First-principles data

Task: estimate the DFT-r2SCAN result for a neutral Y interstitial in Y2Pd4ZnSi3 in P-4m2 (30-atom cell, from the pure elements).
Answer: formation enthalpy 3.12 eV

Q: What does DFT-HSE06 give for an In atom occupying an Al lattice site (In_Al) in W₂MoAl in P4₂/mmc, no. 131 (substituted fraction x = 1/8)?
A: The substitutional energy is 1.93 eV.

Task: estimate the r2SCAN+SOC result for a (111)-oriented Rb₂NbCl₆ surface in Fm3̄m, no. 225 (film thickness 17.2 Å).
Answer: work function Φ 3.97 eV

Q: What does DFT-r2SCAN give for a neutral Ni vacancy (V_Ni) in Co₇Ni₂ in P3̄1m, no. 162 (periodic cell with 27 atoms)?
A: The average outward displacement of the defect's nearest neighbors is -0.012 Å and the greatest distance moved by any host atom is 0.020 Å.

Q: What does DFT-PBEsol give for La substituting for Ca in Sr3CaZn4 in P4/mmm (1 in 4)?
A: The DOS within ~0.4 eV of E_F is 0.677 states/eV per atom.

Q: What does DFT (LDA) give for the (100) surface of K2PtH4 in P42/mnm (8.3 Å film) (remark: doubtful: it includes the strain energy of another functional's geometry)?
A: The γ_surf is 0.27 J m⁻².

Task: estimate the HSE12 result for a (112̄0)-oriented ordered Rb₀.₅K₀.₅ZnP surface in P3̄m1, no. 164 (film thickness 6.1 Å).
Answer: theoretical min. direct gap 2.081 eV

Task: estimate the DFT-HSE06 result for Pb substituting for Al in Cu7Al in Fm-3m (1 in 4).
Answer: substitutional energy 1.51 eV

Task: estimate the MS0 result for an Al atom occupying a Hg lattice site (Al_Hg) in ordered Cd₀.₇₅Hg₀.₂₅S in P4̄3m, no. 215 (substituted fraction x = 1/4) (remark: doubtful).
Answer: substitutional energy -1.66 eV

Q: What does DFT-HSE06 give for RhPS in P2₁3, no. 198?
A: The optical transition energy (median) is 4.792 eV.

Q: What does DFT-r2SCAN give for InGa₅P₂As₄ in Pm, no. 6?
A: The atomic volume is 22.8 Å^3/atom.

Task: estimate the DFT-PBEsol result for Zr₄Ag in I4/mmm, no. 139.
Answer: ΔH_f -0.07 eV/atom